{"formula": "Ti2WIn", "sg": "P4/mmm", "xc": "r²SCAN", "E_form [eV per atom]": -0.2}
{"formula": "FeNi4SbTe2", "sg": "Pc", "xc": "r²SCAN", "E_form [eV per atom]": -0.1}
{"formula": "monoclinic tin niobium selenide SnNbSe4", "sg": "C2/m", "xc": "r2SCAN+rVV10", "E_form [eV per atom]": -0.6}
{"formula": "cubic B2S3", "sg": "I2_13", "observed": "B2S3 (phase not stated): formation enthalpy -252 kJ/mol (298 K)", "xc": "r²SCAN", "E_form [eV per atom]": -0.5}
{"formula": "Cu3AlP2", "sg": "P42/mcm", "xc": "r2SCAN+rVV10", "E_form [eV per atom]": -0.2}
{"formula": "rhombohedral ScTi4Co3Pd12 intermetallic", "sg": "R3m", "xc": "PBEsol", "E_form [eV per atom]": -0.6}
{"formula": "triclinic aluminum ruthenium vanadium oxide Al2RuVO6", "sg": "P-1", "xc": "r2SCAN+U", "E_form [eV per atom]": -2.5}
{"formula": "monoclinic lithium iron indium oxide Li2FeIn2O5", "sg": "Cm", "xc": "r2SCAN+U", "E_form [eV per atom]": -1.9}
{"formula": "monoclinic barium chromium sulfide Ba3Cr2S7", "sg": "P2_1/m", "xc": "r²SCAN", "E_form [eV per atom]": -1.5}
{"formula": "tetragonal Co4NiGa5 intermetallic", "sg": "P4/m", "xc": "r²SCAN", "E_form [eV per atom]": -0.2}
{"formula": "monoclinic strontium calcium indium nitride SrCa2In2N4", "sg": "C2/c", "xc": "r²SCAN", "E_form [eV per atom]": -0.6}
{"formula": "NiTeSe5", "sg": "P1", "xc": "r2SCAN+rVV10", "E_form [eV per atom]": -0.1}
{"formula": "monoclinic gallium iridium oxide Ga2IrO5", "sg": "P2/m", "xc": "r²SCAN", "E_form [eV per atom]": -1.6}
{"formula": "monoclinic tungsten copper arsenide WCu3As4", "sg": "Cm", "xc": "r2SCAN+rVV10", "E_form [eV per atom]": 0.0}
{"formula": "monoclinic zirconium molybdenum oxide Zr2MoO7", "sg": "P2_1/c", "xc": "r2SCAN+rVV10", "E_form [eV per atom]": -3.1}
{"formula": "monoclinic gadolinium palladium gold selenide Gd2PdAuSe5", "sg": "C2/m", "xc": "r2SCAN+rVV10", "E_form [eV per atom]": -1.2}
{"formula": "trigonal Bi5Ge2", "sg": "P-3m1", "xc": "r2SCAN+rVV10", "E_form [eV per atom]": 0.1}
{"formula": "Ca2SnI3", "sg": "P-3m1", "xc": "r2SCAN+rVV10", "E_form [eV per atom]": -1.5}
{"formula": "Mn22GaB6", "sg": "Fm-3m", "xc": "r²SCAN", "E_form [eV per atom]": -0.2}
{"formula": "trigonal cobalt indium silicide Co2In2Si3", "sg": "P-3m1", "xc": "r²SCAN", "E_form [eV per atom]": -0.3}
{"formula": "trigonal francium nickel iron oxide Fr3NiFe2O6", "sg": "P-3", "xc": "r2SCAN+U", "E_form [eV per atom]": -1.5}
{"formula": "orthorhombic cadmium manganese titanium oxide CdMn3Ti2O8", "sg": "C222_1", "xc": "r2SCAN+U", "E_form [eV per atom]": -2.5}
{"formula": "tetragonal nickel gallium aluminum sulfide Ni2GaAlS5", "sg": "P4/nmm", "xc": "r2SCAN+rVV10", "E_form [eV per atom]": -0.7}
{"formula": "hexagonal SrMg3In intermetallic", "sg": "P6_3/mmc", "xc": "r²SCAN", "E_form [eV per atom]": -0.1}
{"formula": "monoclinic magnesium platinum molybdenum oxide MgPtMoO6", "sg": "P2/c", "xc": "r²SCAN", "E_form [eV per atom]": -1.8}
{"formula": "orthorhombic scandium magnesium silicide Sc3MgSi", "sg": "Cmce", "xc": "r²SCAN", "E_form [eV per atom]": -0.3}
{"formula": "orthorhombic NbRuIn2Sn3 intermetallic", "sg": "Pmm2", "xc": "r²SCAN", "E_form [eV per atom]": -0.1}
{"formula": "Sc2Ti3IrO12", "sg": "P2/c", "xc": "r2SCAN+U", "E_form [eV per atom]": -2.9}
{"formula": "Ge2Sb2Te5", "sg": "R-3m", "observed": "Ge2Sb2Te5 (layered tetradymite-like, P-3m1): formation enthalpy -96.16 kJ/mol (298 K, silver-saturated, extrapolated from 455-505 K, EMF of galvanic cells)", "xc": "vdW-DF3-opt2", "E_form [eV per atom]": -0.1}
{"formula": "orthorhombic Cu2O6SeSi", "sg": "Immm", "xc": "r2SCAN+rVV10", "E_form [eV per atom]": -1.2}
{"formula": "tetragonal Hf2VAu intermetallic", "sg": "P4/nmm", "xc": "r²SCAN", "E_form [eV per atom]": -0.3}
{"formula": "monoclinic bismuth manganese oxide Bi2MnO4", "sg": "P2_1/c", "xc": "r²SCAN", "E_form [eV per atom]": -1.4}